Simulation summary

| Compound | Space group | Functional | Result |
|---|---|---|---|
| LaPtSb | P63mc | r²SCAN+rVV10 | calculated density 10.05 g cm⁻³; decomposition energy ΔEd (compound minus competing phases) -94 meV per atom; cohesive energy per atom 5.71 eV/atom; density of states at the Fermi energy 0.20 per eV per atom |
| RuV(BO3)2 | R-3 | r²SCAN+U | heat of formation -2.23 eV/atom |